First-principles data

Within rev-vdW-DF2, migration of the O atom deeper into Ru at its (10-11) surface (1.5 O atoms/nm², from its most stable site up to 2.15 Å deep to that 2.15 to 4.3 Å deep) (remark: this method missed its lab check) is found to have an overall barrier height excluding zero-point energy of 2.26 eV, a ZPE correction to E$_a$ of -0.02 eV and a rate prefactor ν at 300 °C of 7.5e+12 s⁻¹.
The reaction Si-H* + SiH2(NMe2)2 → Si-SiH2(NMe2)* + HNMe2 (ligand exchange on a hydrogen-ended surface) on hydrogen-passivated Si(100)-2×1 surface with one H bonded to each dimer Si atom (1.18 nm² cell) was studied in HSE06-D3(BJ)//r²SCAN+rVV10 with a CCSD(T) cluster correction (remark: not checked against measurements; a higher saddle may lie on the way; includes a rearrangement after desorption), where its overall ΔE‡ including the desorption step (greatest rise from any state to any that follows it) equals 1.11 eV.